First-principles data

formula  space group  system  theory  remark  result
1T-PtS2  P-3m1  V substituting for Pt, 16.7% V  r²SCAN+D3(BJ)  doubtful  total magnetic moment per cell 1.074 μ_B
Al5As2P3  -  thin (010)-oriented layer, approx. thickness: 8 Å, orientation: {110} (parent cubic basis), substitution: Sb for outermost As  HISS  -  electron affinity (EA) 4.18 eV